Simulation summary

Calculations on the C3 Co2 Sc3(001) surface (No. 139) (slab: large) with r²SCAN yield an energy of adsorption of H₂O (r²SCAN meta-GGA) of -0.77 eV, an energy of adsorption of NH₃ (r²SCAN meta-GGA) of -0.84 eV and an E_ads(H₂O) − E_ads(NH₃) (r2SCAN) of 0.070 eV.
Calculations on the (110) surface of Ir5Al8 (Pm-3m) (slab: large) with r²SCAN yield an energy of adsorption of H₂O (r²SCAN meta-GGA) of -0.76 eV.
Calculations on the Ta1 W7(110) surface (No. 229) with r²SCAN yield an energy of adsorption of H₂O (r²SCAN meta-GGA) of -0.87 eV, an energy of adsorption of NH₃ (r²SCAN meta-GGA) of -1.22 eV and an E_ads(H₂O) − E_ads(NH₃) (r2SCAN) of 0.35 eV.
With r²SCAN, we obtain for the Ca1 Cu7 O12(110) surface (No. 204) an energy of adsorption of H₂O (r²SCAN meta-GGA) of -0.88 eV, an energy of adsorption of NH₃ (r²SCAN meta-GGA) of -1.40 eV and an E_ads(H₂O) − E_ads(NH₃) (r2SCAN) of 0.52 eV.
Calculations on the (001) surface of ZrRhGe2 (Pbam) with r²SCAN yield an energy of adsorption of H₂O (r²SCAN meta-GGA) of -1.20 eV, an energy of adsorption of NH₃ (r²SCAN meta-GGA) of -1.35 eV and an E_ads(H₂O) − E_ads(NH₃) (r2SCAN) of 0.15 eV.
With r²SCAN, we obtain for the (100) surface of Ir3O7 (P21/c) (slab: large) an energy of adsorption of H₂O (r²SCAN meta-GGA) of -0.23 eV.
Calculations on the Ca1 Cu3 O8 Pt3(213̄1) surface (No. 146) (slab: large) with r²SCAN yield an energy of adsorption of H₂O (r²SCAN meta-GGA) of -1.36 eV, an energy of adsorption of NH₃ (r²SCAN meta-GGA) of -2.17 eV and an E_ads(H₂O) − E_ads(NH₃) (r2SCAN) of 0.81 eV.
With r²SCAN, we obtain for the Ca1 Ni1 O3(011) surface (No. 62) an energy of adsorption of H₂O (r²SCAN meta-GGA) of -0.87 eV.
Calculations on the Co4 Os1 Pt3(0001) surface (No. 187) with r²SCAN yield an energy of adsorption of H₂O (r²SCAN meta-GGA) of -0.49 eV.
With r²SCAN, we obtain for the Cu1 O3 Pt2(112̄) surface (No. 10) (slab: large) an energy of adsorption of H₂O (r²SCAN meta-GGA) of -1.22 eV, an energy of adsorption of NH₃ (r²SCAN meta-GGA) of -2.02 eV and an E_ads(H₂O) − E_ads(NH₃) (r2SCAN) of 0.81 eV.
With r²SCAN, we obtain for the Cu5 Li1 O12 Pt6(211̄) surface (No. 10) an energy of adsorption of H₂O (r²SCAN meta-GGA) of -1.36 eV, an energy of adsorption of NH₃ (r²SCAN meta-GGA) of -2.08 eV and an E_ads(H₂O) − E_ads(NH₃) (r2SCAN) of 0.72 eV.
With r²SCAN, we obtain for the Cu6 Ir1 O8(102) surface (No. 10) (slab: large) an energy of adsorption of H₂O (r²SCAN meta-GGA) of -1.44 eV, an energy of adsorption of NH₃ (r²SCAN meta-GGA) of -2.01 eV and an E_ads(H₂O) − E_ads(NH₃) (r2SCAN) of 0.57 eV.
With r²SCAN, we obtain for the Ir1 Mo1 Pt2(001) surface (No. 12) (slab: large) an energy of adsorption of H₂O (r²SCAN meta-GGA) of -0.55 eV, an energy of adsorption of NH₃ (r²SCAN meta-GGA) of -1.21 eV and an E_ads(H₂O) − E_ads(NH₃) (r2SCAN) of 0.66 eV.
Calculations on the Ni1 Pt1 Si2(111̄) surface (No. 11) (slab: large) with r²SCAN yield an energy of adsorption of H₂O (r²SCAN meta-GGA) of -0.57 eV.
Calculations on the Ni2 O4 Rh1(101) surface (No. 74) (slab: large) with r²SCAN yield an energy of adsorption of H₂O (r²SCAN meta-GGA) of -1.31 eV, an energy of adsorption of NH₃ (r²SCAN meta-GGA) of -1.55 eV and an E_ads(H₂O) − E_ads(NH₃) (r2SCAN) of 0.24 eV.
Calculations on Cu8 Ir1 Pd4 Pt19 (No. 65) (slab: large) with r²SCAN yield an energy of adsorption of H₂O (r²SCAN meta-GGA) of -0.53 eV, an energy of adsorption of NH₃ (r²SCAN meta-GGA) of -1.23 eV and an E_ads(H₂O) − E_ads(NH₃) (r2SCAN) of 0.70 eV.
Calculations on the Ni4 P1 Pt2(112) surface (No. 123) (slab: large) with r²SCAN yield an energy of adsorption of H₂O (r²SCAN meta-GGA) of -0.60 eV, an energy of adsorption of NH₃ (r²SCAN meta-GGA) of -1.13 eV and an E_ads(H₂O) − E_ads(NH₃) (r2SCAN) of 0.52 eV.
Calculations on the B1 Ni8 Pt8(102) surface (No. 139) with r²SCAN yield an energy of adsorption of H₂O (r²SCAN meta-GGA) of -0.63 eV, an energy of adsorption of NH₃ (r²SCAN meta-GGA) of -1.05 eV and an E_ads(H₂O) − E_ads(NH₃) (r2SCAN) of 0.41 eV.
With r²SCAN, we obtain for the (111) surface of IrPd12Pt12Cu7 (Pm-3m) (slab: large) an energy of adsorption of H₂O (r²SCAN meta-GGA) of -0.75 eV, an energy of adsorption of NH₃ (r²SCAN meta-GGA) of -1.61 eV and an E_ads(H₂O) − E_ads(NH₃) (r2SCAN) of 0.86 eV.
Calculations on the Cu1 Pt4(0001) surface (No. 164) (slab: large) with r²SCAN yield an energy of adsorption of H₂O (r²SCAN meta-GGA) of -0.35 eV.
With r²SCAN, we obtain for the Cu1 Ir1(0001) surface (No. 194) (slab: large) an energy of adsorption of H₂O (r²SCAN meta-GGA) of -0.78 eV, an energy of adsorption of NH₃ (r²SCAN meta-GGA) of -1.43 eV and an E_ads(H₂O) − E_ads(NH₃) (r2SCAN) of 0.65 eV.
With r²SCAN, we obtain for the Cu1 Si1 Ti1(210) surface (No. 62) (slab: large) an energy of adsorption of H₂O (r²SCAN meta-GGA) of -1.04 eV, an energy of adsorption of NH₃ (r²SCAN meta-GGA) of -1.31 eV and an E_ads(H₂O) − E_ads(NH₃) (r2SCAN) of 0.27 eV.
With r²SCAN, we obtain for the Cu2 La4 O1(112) surface (No. 139) an energy of adsorption of H₂O (r²SCAN meta-GGA) of -0.87 eV, an energy of adsorption of NH₃ (r²SCAN meta-GGA) of -0.83 eV and an E_ads(H₂O) − E_ads(NH₃) (r2SCAN) of -0.040 eV.
Calculations on the C14 WBe₂(0001) surface (slab: large) with r²SCAN yield an energy of adsorption of H₂O (r²SCAN meta-GGA) of -1.17 eV, an energy of adsorption of NH₃ (r²SCAN meta-GGA) of -1.58 eV and an E_ads(H₂O) − E_ads(NH₃) (r2SCAN) of 0.41 eV.
With r²SCAN, we obtain for the Ag71 Al8 Ir1(001) surface (No. 83) (slab: large) an energy of adsorption of H₂O (r²SCAN meta-GGA) of -0.40 eV, an energy of adsorption of NH₃ (r²SCAN meta-GGA) of -0.74 eV and an E_ads(H₂O) − E_ads(NH₃) (r2SCAN) of 0.34 eV.
Calculations on the Ni1 Pt3(0001) surface (No. 166) (slab: large) with r²SCAN yield an energy of adsorption of H₂O (r²SCAN meta-GGA) of -0.34 eV.
Calculations on the Ir1 Ta1 W2(001) surface (No. 129) (slab: large) with r²SCAN yield an energy of adsorption of H₂O (r²SCAN meta-GGA) of -0.69 eV, an energy of adsorption of NH₃ (r²SCAN meta-GGA) of -1.23 eV and an E_ads(H₂O) − E_ads(NH₃) (r2SCAN) of 0.54 eV.
Calculations on the B1 Co1(111) surface (No. 63) (slab: large) with r²SCAN yield an energy of adsorption of H₂O (r²SCAN meta-GGA) of -0.58 eV and an E_ads(H₂O) − E_ads(NH₃) (r2SCAN) of 0.49 eV.
Calculations on the B1 Co6 P3 Pt18(001) surface (No. 123) (slab: large) with r²SCAN yield an energy of adsorption of H₂O (r²SCAN meta-GGA) of -0.60 eV, an energy of adsorption of NH₃ (r²SCAN meta-GGA) of -1.27 eV and an E_ads(H₂O) − E_ads(NH₃) (r2SCAN) of 0.68 eV.
Calculations on the Hf5 Na1 Si7 Te7 Ti2(010) surface (No. 15) with r²SCAN yield an energy of adsorption of H₂O (r²SCAN meta-GGA) of -0.69 eV.
Calculations on the (110) surface of RhPt5Ge2 (P21/m) with r²SCAN yield an energy of adsorption of H₂O (r²SCAN meta-GGA) of -0.56 eV, an energy of adsorption of NH₃ (r²SCAN meta-GGA) of -1.10 eV and an E_ads(H₂O) − E_ads(NH₃) (r2SCAN) of 0.53 eV.
With r²SCAN, we obtain for Nb2 Ni9 Re1 (No. 12) (slab: large) an energy of adsorption of H₂O (r²SCAN meta-GGA) of -1.02 eV, an energy of adsorption of NH₃ (r²SCAN meta-GGA) of -1.35 eV and an E_ads(H₂O) − E_ads(NH₃) (r2SCAN) of 0.33 eV.